## CH4 (I-43m)
TASK results
remark: doubtful
hole conductivity effective mass (directional harmonic mean): 2.439 m0

## Ag3ScAs2O8 (C2/m), (100)-plane biaxial strain: +2.4%, cell clamped out of plane
HSE06 results
remark: doubtful
hole conductivity effective mass (directional harmonic mean): 2.761 m0